{"compound": "H interstitial near the amorphous Al₂O₃/amorphous In₃GaZn₂O₈ interface", "system": "0.2 Å into the amorphous Al2O3 from interface 2, bonded to 1 O at charge +1, bonded to 1 Ga at charge -1", "method": "HISS", "remark": "one site in one model; one charge is only metastable; the same calculation in HSE06 missed its lab check", "ε(+1/-1) − E_VBM, a-In₃GaZn₂O₈ [eV]": 4.04}
{"compound": "H interstitial near the amorphous HfO₂/amorphous In₃GaZn₂O₈ interface", "system": "5.6 Å into the amorphous HfO2 from interface 2, bonded to 1 Hf + 1 O at charge +1, bonded to 2 Hf at charge -1", "method": "HSE06", "remark": "one site in one model; one charge is only metastable; this method missed its lab check", "ε(+1/-1) − E_VBM, a-In₃GaZn₂O₈ [eV]": 3.41, "energy from the +1/-1 transition level up to the amorphous In₃GaZn₂O₈ CBM [eV]": -1.14, "ε(+1/-1) − E_VBM, a-HfO₂ [eV]": 3.32, "energy from the +1/-1 transition level up to the amorphous HfO₂ CBM [eV]": 2.24}